Simulation summary

α-cristobalite SiO2(101) with 4.9 single silanols per nm², reaction O-H* + SiH2(NMe2)2 → O-SiH2(NMe2)* + HNMe2 (first ligand exchange), 1.63 nm² cell
functional: HSE06-D3(BJ)//r2SCAN+rVV10
remark: not checked against measurements
adsorption energy E_ads of the reactant (negative = exothermic): -0.95 eV
overall reaction energy at the most favourable site found (isolated reactants → isolated products): -1.06 eV

splitting of CHCHCH* into C2H2* and CH* on the (010) face of NiSi terminated by nickel and silicon (b the shortest axis, c the longest)
functional: r2SCAN+rVV10//rev-vdW-DF2
remark: not checked against measurements
ΔE of reaction with adsorbates at infinite separation: -0.22 eV

clean W(110), Ru atom (bonded to 7 C, and to 3 W of the surface) of intact adsorbed (2,4-dimethylpentadienyl)(ethylcyclopentadienyl)ruthenium, coverage 0.88 × 10¹⁴ cm⁻²
functional: PBEsol ΔSCF on r2SCAN+rVV10 geometries
remark: not checked against measurements; partly dissociated, with a bond stretched by over 18%; less sure for a transition metal in a compound
core-level Ru 3d5/2 binding-energy shift (relative to Ru bonded to 10 C in gaseous Ru(EtCp)(dmpd), after adding the adsorbate-free surface's work function): -0.69 eV

an N vacancy with added O near the interface of SiO2 on Si3N4 (model 2), 0.0 Å into the amorphous Si3N4 from interface 1
functional: TASK
remark: one site in one model; the same calculation in HSE06 missed its lab check
ε(+1/0) − E_VBM, a-Si3N4: 1.51 eV
ε(0/-1) − E_VBM, a-Si3N4: 2.74 eV

CdTe (space group F-43m, no. 216), Al on Cd's site at the Te core of the Frank partial of interstitial type, b = 1/3⟨111⟩, ξ = ⟨110⟩, SF plane (111), best core geometry from the search, supercell length 18.5 Å per defect along the line
functional: HSE06 on r2SCAN geometries
remark: not checked against measurements; includes the potential of a charged line, which depends on the cell
core-site defect level (+1/-1) above bulk Ev: 1.06 eV

SiCl2SiCl3* fragmentation step giving SiCl3* + SiCl2* on a Ti5Si3(0001) slab with an Si/Ti mixed termination
functional: optB88-vdW//rev-vdW-DF2
remark: the same calculation in rev-vdW-DF2 missed its lab check; the program warned about an electronic state
transition-state energy relative to the adsorbed reactant: 0.38 eV

antipolar orthorhombic Pbca ZrO2 with cation fractions of 3.12% strontium and 6.25% tantalum, cell and ions relaxed to zero stress, single Zr29Ta2SrO64 SQS cell
functional: r2SCAN+rVV10
ECN(O): 3.4
average bond length lav of O: 2.141 Å

a 3-atom Co cluster on Si(111), with one CH3 on each top Si atom, lowest form found, unreacted with the surface
functional: PBEsol
remark: the same calculation in r2SCAN+rVV10 missed its lab check; may include a change of the surface itself; an atom lies within the surface; the lowest form lies wholly beneath the top layer; the flat form isn't level
binding energy per atom relative to isolated adatoms (positive = bound): 0.48 eV
dissociation energy for loss of one atom as an isolated adatom: 0.97 eV
formation energy per metal atom (reference: bulk metal): 0.70 eV

TiSi (space group Pnma, no. 62), (010) cleavage, FeB structure type (axes b < c < a), 1.82 Å gap between the cut planes, mixed Ti/Si termination on both surfaces
functional: r2SCAN
areal density of broken bonds: 30.8 per nm²
elastic stiffness C′_33 (x′_3 along the plane normal): 289 GPa

IrF6* dissociation to IrF5* + F* on C2H5/Ir(111) with 4.8 C2H5 species/nm², A = 1.03 nm²
functional: harmonic transition-state theory on r2SCAN+rVV10//rev-vdW-DF2
remark: the same calculation in rev-vdW-DF2 missed its lab check on clean surfaces' barriers; may be too fast, as any rise to the separated fragments isn't counted
log10 k_fwd (s⁻¹) at 200 °C: 4.7
log10 k_fwd (s⁻¹) at 300 °C: 6.0
log10 k_fwd (s⁻¹) at 400 °C: 7.0
log10 of the reactive uptake coefficient at 300 °C, excluding site blocking by the layer: 0.0

restructured clean monoclinic HfO2(001) slab, recoil ejection of O from the surface, one trajectory with 12.32 eV imparted along the outward normal to O lying 1.59 Å below the uppermost atom and held to the surface by 3 O-Hf bonds, 1.06 nm² surface cell at 0 K
functional: r2SCAN molecular dynamics
normal kinetic energy of the O atom at 42.37 fs: 2.01 eV
normal kinetic energy of the O atom at 53.25 fs: 1.38 eV
normal kinetic energy of the O atom at 67.79 fs: 0.95 eV
normal kinetic energy of the O atom at 83.99 fs: 0.72 eV

3C-SiC (space group F-43m), Zn on Si's site, 3C polytype, charge 0, spin 1, about C3v symmetry
functional: DD-PBE0 on HSE06 geometries
total net spin on carbon atoms: 1.75 electrons
total net spin on silicon atoms: 0.10 electrons
total net spin on zinc atoms: 0.16 electrons

reaction Ru(Me-amd)2(CO)2* → Ru(Me-amd)(CO)2* + Me-amd* on Al/Ru-terminated RuAl(110), Me-amd: N,N'-dimethylacetamidinate
functional: RPBE//rev-vdW-DF2
remark: this method puts whole depositions too far uphill
ΔE of reaction with adsorbates at infinite separation: -1.34 eV

zinc-blende GaP (space group F-43m, no. 216), P antisite on the Ga site, total magnetic moment 1 μB for q = +1 and 0 μB for q = 0
functional: DD-r2SCAN
remark: such values missed their lab check
energy released on relaxing charge state 0 from the equilibrium geometry of charge state +1 to its own: 0.33 eV

second transition state in the aqueous cleavage of the Si-H bond of SiH(SiH3)F-H (a cluster model of silicon) by HF, 3 further explicit waters, etchant at 1 mol/L, associative path; at this point: Si-H breaks and H transfer
functional: B3LYP-D4/C-PCM
d(Si–H) for the bond to the leaving group: 1.787 Å
unsigned wavenumber of the imaginary mode: 915 cm^-1

amorphous InGaZnO_x (In/Ga/Zn molar ratio 2/1/2), O atom (bonded to 1 In, 1 Ga and 2 Zn; to 1 Ga and 2 Zn without the defect; 2.78 Å from the defect) at an O vacancy (charge +2; the missing O was bonded to 2 In, 1 Ga and 1 Zn; nearest metals Ga at 2.1 Å, Zn at 2.4 Å, In at 2.4 Å, In at 2.7 Å and Ga at 3.0 Å)
functional: r2SCAN
remark: such values missed their lab check; a learned potential made the glass; includes a lasting rearrangement of the glass
C_Q(¹⁷O): 2.97 MHz
quadrupolar asymmetry parameter ηQ: 0.30